Calculated properties

rhombohedral cobalt copper germanide (Co3CuGe4) [R3, No. 146] by DFT-r2SCAN -> heat of formation 0.09 eV per atom
orthorhombic potassium bismuth protactinium oxide (K3BiPa2O9) [Cmmm, No. 65], (100) face by DFT-r2SCAN -> specific surface energy 1.13 J/m2
rhombohedral intermetallic Hf2TaW3(21-31) surface [R-3m, No. 166] by DFT-r2SCAN -> vacuum work function 3.68 eV
tetragonal barium cobalt silicide (BaCo2Si2) [I4/mmm, No. 139], (001) face, no spin by DFT-r2SCAN -> vacuum work function 1.66 eV